DFT results

crystal	space group	case	experiment	functional	remark	result
InBP2	P3m1	neutral B_P (3-fold site), 36-atom host supercell, chemical potentials taken from the elemental phases	-	PET-OMat-S (machine-learned potential)	-	ΔEf 1.83 eV
Ga2Al2As3Bi	Pm	S_As (site 2 of 3), 1 out of 12	-	GGA-PBE	-	unit-cell parameter a 7.252 Å; length of lattice vector b 4.199 Å; unit cell dimension c 7.254 Å; average bond length at the dopant site (4 nearest neighbors) 2.571 Å; per-atom volume change ΔV/V0 0.451 %
InGaAl2O6	R3	-	-	revPBE	-	calculated largest Eg near the Fermi energy 3.280 eV; calculated energy gap between occupied and unoccupied states 3.280 eV
CoNiSi4 (101)	P4/mmm	12.4 Å thick film	-	LDA	-	mean density of states in a window of roughly ±0.2 eV centred on EF 0.280 states/eV per atom
In2GaN3	P3m1	neutral V_In (site 3 of 4), supercell of 36 atoms	-	GGA-PBE	-	total spin moment per cell 2.993 μB; highest spin magnetic moment among all atomic sites 0.486 μB
W4Mo (010)	Fmmm	4.5 Å thick film	-	r²SCAN	doubtful: it includes the strain energy of another functional's geometry	surface energy per unit area 3.27 J m⁻²
Cd2PCl (11-20)	P3m1	6.4 Å thick film	-	HSE03	-	CBM depth below vacuum 3.96 eV
rutile VO2	P42/mnm	(001) surface, 7.0 Å film	VO2 (P21/c): work function = 4.81 eV	PBE+D2	-	E_vac − EF 4.66 eV
LaB6	Pm-3m	Al_B, 1 out of 24	-	r2SCAN+rVV10	-	mean density of states in a window of roughly ±0.4 eV centred on EF 0.129 states/eV per atom
YAlN2 (11-20)	P3m1	5.2 Å thick film	-	GGA-PBEsol	-	surface energy per unit area 1.20 J m⁻²
GaAlN2	R-3m	neutral V_Al, 32-atom host supercell, chemical potentials taken from the elemental phases	-	SevenNet-l3i5 (machine-learned potential)	-	ΔEf 6.54 eV
PbSe	Cmcm	Te_Se, 1 out of 12	-	rev-vdW-DF2	-	substitution energy 0.45 eV
W4Se7S	R3m	nanosheet, number of layers: 1	-	HSE06@PBE	-	calculated Eg^dir 2.046 eV
Ge2Sc2Se2Te3	Cm	(010) surface, 11.4 Å film	-	GGA-PBEsol	-	mean NN distance 2.677 Å; film thickness measured between the outermost atomic centers 9.285 Å; shortest interatomic contact 2.573 Å
vacancy-ordered double perovskite Rb2TeBr6	Fm-3m	neutral Br_i, 36-atom host supercell, chemical potentials taken from the elemental phases	-	r²SCAN	doubtful	ΔEf 2.23 eV
FePtNi2 (110)	Imma	8.5 Å thick film	-	EAM (force field)	-	surface energy per unit area 2.17 J m⁻²
MgCdTe2	P3m1	Bi_Te (next to 3 Cd and 1 Mg), 1 out of 18	-	revTPSS	doubtful: the moment doesn't fit the electron count, so bands are partly filled on this k-mesh	total spin moment per cell 0.756 μB; highest spin magnetic moment among all atomic sites 0.192 μB
NaH3SeO5	Cc	-	-	r²SCAN	-	G_VRH 12.42 GPa; Young's modulus (Voigt–Reuss–Hill average) 32.36 GPa; Poisson's ratio from the Hill-averaged bulk and shear moduli 0.303; longitudinal acoustic velocity (polycrystalline average) 4.059 km/s; transverse sound velocity vt of the polycrystalline aggregate 2.158 km/s; θD^el 317.9 K
Au3CuSn4	C2/m	(100) surface, 10.8 Å film	-	PW91	-	mean density of states in a window of roughly ±0.2 eV centred on EF 0.468 states/eV per atom
HfZrTiN3	P3m1	As substituting for N (next to 3 Hf and 3 Zr), 1 in 12	-	GGA-PBE	-	mean density of states in a window of roughly ±0.4 eV centred on EF 0.381 states/eV per atom
B82-Zr2Al	P63/mmc	neutral V_Al, supercell of 36 atoms	-	GGA-PBEsol	-	average nearest-neighbor outward relaxation at the defect site -0.041 Å; maximum host-atom displacement Δr_max 0.353 Å
Ti2IrCo2Al	Amm2	(010) surface, 3.8 Å film	-	GGA-PBEsol	-	mean NN distance 2.374 Å; film thickness measured between the outermost atomic centers 2.732 Å; shortest interatomic contact 2.239 Å
orthorhombic MgGeN2	Pna21	(010) surface, 6.6 Å film	-	GGA-PBE	doubtful: it includes the strain energy of another functional's geometry	surface energy per unit area 1.68 J m⁻²
In2GaSb3 (010)	Imm2	20.3 Å thick film	-	GGA-PBEsol	-	ionization potential (IP) 4.43 eV